Compound, Symmetry, Functional, Result
Ti₄MoCo, Cmmm, r2SCAN, elastic constant (C11) 223 GPa; elastic constant (C12) 94.1 GPa; elastic constant (C13) 112 GPa; elastic constant (C22) 185 GPa; elastic constant (C23) 91.4 GPa; elastic constant (C33) 225 GPa
Mg₂Zn₄Ga₃, P1̄, r2SCAN, states at the Fermi level 0.27 per eV per atom
SrMg2Pt3, P6/mmm, r2SCAN, mean Bader basin volume (Sr) 19.0 Å³; mean Bader basin volume (Mg) 5.7 Å³; mean Bader basin volume (Pt) 28.7 Å³
LaPt₃Ga₆, P2₁/m, r2SCAN, formation energy -0.77 eV per atom